formula	symmetry	theory	energy of formation [eV per atom]
ordered In0.75Ga0.25Te	R3m	r2SCAN+rVV10	-0.42
La3Mg3Ni2Zn	P-62m	PBEsol	-0.23
V7Te10	C2/m	r2SCAN+rVV10	-0.56
PdSnS	Pca21	r2SCAN+rVV10	-0.57
AlRhTe4	P2/m	r2SCAN+D4	-0.39
CsPt3In5Ga	R-3m	r2SCAN+rVV10	-0.52
Ta2Se3	P21/m	r²SCAN	-0.85
K4Na4Tl3InAl4F24	P-42m	r2SCAN+rVV10	-3.25